Calculated properties

Ta$_4$Sn [C2/m] / DFT-r2SCAN / theoretical energy gap including spin-orbit interaction: 0.00 eV
AcAuSi [P6$_3$/mmc] / DFT-r2SCAN / theoretical energy gap including spin-orbit interaction: 0.00 eV
W$_2$RuB$_2$ [P4/mnc] / DFT-r2SCAN / theoretical energy gap including spin-orbit interaction: 0.00 eV
La$_4$AuC [C2/c] / DFT-r2SCAN / theoretical energy gap including spin-orbit interaction: 0.00 eV